Simulation summary

## Cd2Zn4S3Se3 [P3m1], neutral Zn vacancy (V_Zn) (site 4 of 4), 48-atom cell
optB88-vdW results
net spin moment of the cell: 0.004 μB
largest spin moment on one atom: 0.001 μB

## La2Zn5Sn [P21/m], Ca substituting for La (Ca_La) (15-fold site), 1 in 8
PBEsol results
substitution energy: 0.6 eV

## Ti3CrN4 [Pmmm], neutral Ti vacancy (V_Ti) (site 2 of 2), 32-atom cell
PBEsol results
density of states within about 0.4 eV of the Fermi level: 0.409 states/eV per atom
spin polarisation near the Fermi level: -3.15 %
net spin moment of the cell: 7.439 μB
largest spin moment on one atom: 1.920 μB

## NbW3S5Te3 [P3m1]
r²SCAN+rVV10 results
lattice constant a: 3.340 Å
lattice constant c: 26.05 Å

## Ti8Al [I4/mmm]
PBEsol results
energy of formation: -0.1 eV/atom

## TiNiGe [P4/nmm], Hf substituting for Ti (Hf_Ti), 1 in 8
HSE06 results
density of states within about 0.4 eV of the Fermi level: 0.317 states/eV per atom

## NaLaS2O8 [P-1], Eu substituting for La (Eu_La), 1 in 4
HISS results
calculated gap between filled and empty levels: 3.920 eV
net spin moment of the cell: 6 μB
largest spin moment on one atom: 5.976 μB

## Sr2GeO4 [P21/c]
r²SCAN+D3(BJ) results
calculated widest gap near the Fermi level: 4.458 eV
calculated gap between filled and empty levels: 4.458 eV